Measurements on unstrained Co2MnGa (L21, Fm-3m) find an ordered moment of 3 μB (for Mn). At the GGA-PBEsol level, Heusler Co2MnGa [Fm-3m, no. 225] (under uniaxial strain of +4.5% in the [110] direction, other dimensions fixed) shows a density of states within about 0.2 eV of the Fermi level of 0.603 states/eV per atom, a mean Fermi velocity of 1.904 10⁵ m/s, a spin polarisation near the Fermi level of 67.50 %, a largest spin moment on one atom of 2.644 μB, an energy relative to the unstrained cell of 25.16 meV/atom and a uniaxial stress, positive in tension of 15.15 GPa.
According to r²SCAN, TlNbSn2 [P63mc, no. 186] has a density of states within about 0.2 eV of the Fermi level of 0.506 states/eV per atom.
According to PBE+D3(BJ), ordered TiI1.5Br1.5 [Pm, no. 6] (remark: doubtful) has a density of states within about 0.2 eV of the Fermi level of 0.629 states/eV per atom and a spin polarisation near the Fermi level of 48.42 %.
According to rev-vdW-DF2, NbWS4 [Cm, no. 8] (shear strain of +5.4% between the [001] and [010] directions) has a density of states within about 0.2 eV of the Fermi level of 0.468 states/eV per atom.